First-principles data

r2SCAN meta-GGA gives Zr2BeP2 (P6_3/mmc) (spin-orbit: if heavy) an electrical resistivity due to phonon scattering at 300 K in the direction of highest conductivity (r²SCAN plus any spin-orbit coupling correction) of 24.71 μΩ cm, a maximum-to-minimum directional resistivity ratio from r2SCAN with any spin-orbit coupling correction of 1.88, a Ziman resistivity ρe-ph at T = 77 K of 3.47 μΩ cm, a r2SCAN phonon-limited temperature coefficient of resistivity α at 300 K with any correction for spin-orbit coupling of 0.396 % per K, a Drude momentum relaxation time of electrons at 300 K in r2SCAN, with any spin-orbit coupling correction included of 14.2 fs and a plasma frequency ωp (r²SCAN, with any spin-orbit correction) of 3.44 eV.
r2SCAN meta-GGA predicts that Nb2BC (Cmcm) (spin-orbit: if heavy) has an electrical resistivity due to phonon scattering at 300 K in the direction of highest conductivity (r²SCAN plus any spin-orbit coupling correction) of 25.35 μΩ cm, a maximum-to-minimum directional resistivity ratio from r2SCAN with any spin-orbit coupling correction of 1.32, a Ziman resistivity ρe-ph at T = 77 K (r²SCAN plus SOC correction, if any) of 3.31 μΩ cm, a r2SCAN phonon-limited temperature coefficient of resistivity α at 300 K with any correction for spin-orbit coupling of 0.414 % per K, a Drude momentum relaxation time of electrons at 300 K in r2SCAN, with any spin-orbit coupling correction included of 7.5 fs and a plasma frequency ωp (r²SCAN, with any spin-orbit correction) of 4.78 eV.
r2SCAN meta-GGA gives Nb2AsSe (P-6m2) (spin-orbit: if heavy) an electrical resistivity due to phonon scattering at 300 K in the direction of highest conductivity (r²SCAN plus any spin-orbit coupling correction) of 13.33 μΩ cm, a maximum-to-minimum directional resistivity ratio from r2SCAN with any spin-orbit coupling correction of 1.65, a Ziman resistivity ρe-ph at T = 77 K of 2.32 μΩ cm, a r2SCAN phonon-limited temperature coefficient of resistivity α at 300 K with any correction for spin-orbit coupling of 0.374 % per K, a Drude momentum relaxation time of electrons at 300 K in r2SCAN, with any spin-orbit coupling correction included of 13.8 fs and a plasma frequency ωp (r²SCAN, with any spin-orbit correction) of 4.42 eV.
r2SCAN meta-GGA predicts that Y3RhO (Pnma) (spin-orbit: if heavy) has an electrical resistivity due to phonon scattering at 300 K in the direction of highest conductivity (r²SCAN plus any spin-orbit coupling correction) of 199.89 μΩ cm, a maximum-to-minimum directional resistivity ratio from r2SCAN with any spin-orbit coupling correction of 1.23, a Ziman resistivity ρe-ph at T = 77 K (r²SCAN plus SOC correction, if any) of 41.28 μΩ cm, a r2SCAN phonon-limited temperature coefficient of resistivity α at 300 K with any correction for spin-orbit coupling of 0.351 % per K, a Drude momentum relaxation time of electrons at 300 K in r2SCAN, with any spin-orbit coupling correction included of 5.5 fs and a plasma frequency ωp (r²SCAN, with any spin-orbit correction) of 2.05 eV.